Simulation summary

| Crystal | System | Method | Remark | Equilibrium charge state with E<sub>F</sub> = E<sub>VBM</sub> of Si<sub>0.5</sub>Ge<sub>0.5</sub> [e] | Lowest-energy charge state with the Fermi level at the Si<sub>0.5</sub>Ge<sub>0.5</sub> CBM [e] |
|---|---|---|---|---|---|
| Si₂Ge≡Ge• centre near the SiO<sub>2</sub>/relaxed Si<sub>0.5</sub>Ge<sub>0.5</sub>(001) interface | 1.4 Å deep in Si<sub>0.5</sub>Ge<sub>0.5</sub>, measured from interface 1 | DFT-HSE06 | one site in one model; shallow levels aren't counted | 1 | -1 |